Calculated properties

alpha-GeSe (Pnma), +1.5% uniaxial strain along [010] by r²SCAN (remark: doubtful) → hole effective mass (harmonic mean over directions) 0.394 m_0